First-principles data

According to DFT (LDA), MnS6F2 [C2/m] (spins ferromagnetic) has a maximum site-projected spin moment of 4.010 μ_B.